| crystal | space group | method | volume per atom [Å3/atom] |
|---|---|---|---|
| Y3FeO6 (yttrium iron oxide) | Cmc21 | r2SCAN+U | 13.3 |
| Ag2MgSSe3Si | Pc | r2SCAN | 24.3 |
| boron antimonide | F-43m | r2SCAN | 18.1 |
| LaNaO6SbSc | Pc | HSE06 | 12.5 |